Simulation summary

formula; case; theory; number of gauche torsions along the tails, N_g [per cell]; number of adsorbate–surface bonds averaged over the molecules [per molecule]; average O–Cu bond length (molecule–surface) [Å]
bare Cu(111); ordered monolayer of the phosphonic acid C6H6F9O3P (R-PO(OH)2 → RPO3H* + ½ H2, R = 1H,1H,2H,2H-perfluorohexyl), 3.64 molecules per nm², 2 per cell; rev-vdW-DF2; 0; 3; 2.20